{"formula": "Al diffusion along the Σ13 (431)[-111] symmetric tilt grain boundary in fcc Cu", "xc": "PBEsol", "remark": "the same calculation in r2SCAN missed its lab check", "energy of substitutional Al above the most favourable Al configuration there [eV]": 0.00, "energy of substitutional Al paired with an Cu-site vacancy, relative to the lowest-energy Al state there [eV]": 0.18, "ΔE of the Al interstitial or interstitialcy vs. the most stable Al configuration there [eV]": 0.21}
{"formula": "Al diffusion along the Σ11 (113)[1-10] symmetric tilt grain boundary in bcc Mo", "xc": "PBEsol", "remark": "the same calculation in r2SCAN missed its lab check", "energy of substitutional Al above the most favourable Al configuration there [eV]": 0.00, "energy of substitutional Al paired with an Mo-site vacancy, relative to the lowest-energy Al state there [eV]": 1.24, "ΔE of the Al interstitial or interstitialcy vs. the most stable Al configuration there [eV]": 0.97}